- Pb2HfNbO6 (P4/mmm): PBEsol mean density of states in a window of roughly ±0.2 eV centred on EF 0.361 states/eV per atom
- Pt2IrNiSi4 (Pm), +3% [001] uniaxial strain, lateral dimensions fixed: LDA mean density of states in a window of roughly ±0.2 eV centred on EF 0.277 states/eV per atom
- ordered SnS1.25Se0.75 (P3m1): PET-MAD-S 1.6+D3(BJ) (machine-learned potential) atomic volume 24.1 Å³/atom
- FePt2Ni (Pmmm): revPBE magnetic moment 1.09 μB per atom